Computed values

When Na₂MnInCl₆ in #146 is calculated with r²SCAN+U+rVV10, the nearest-neighbour Mn–Cl distance is 2.50 Å, the nearest-neighbour In–Cl distance is 2.69 Å and the nearest-neighbour Na–Cl distance is 2.72 Å.
When SrZn₄Si₃ in #123 is calculated with r²SCAN, the R at λ = 450 nm is 56 %, the R at λ = 550 nm is 55 %, the R at λ = 633 nm is 55 % and the R at λ = 650 nm is 55 %.